DFT results

Compound  System  Functional  Remark  ⁷¹Ga NMR quadrupolar coupling parameter C_Q [MHz]  Quadrupolar asymmetry
InGaZnO4 with an amorphous structure  Ga atom (with a share of the trapped electrons; neighbours O at 1.92, 1.93, 1.95 and 2.02 Å; nearest metal Zn at 3.07 Å; 1.85 Å from the defect) at an O vacancy (charge 0; the missing O was bonded to 3 In and 1 Ga; nearest metals Ga at 1.8 Å, In at 2.0 Å, In at 2.3 Å, In at 2.6 Å and Ga at 3.6 Å)  LAK on r2SCAN geometries  such values missed their lab check; a learned potential made the glass; it may ionize in a larger cell; the sign means little, as η is near 1  14.7  0.76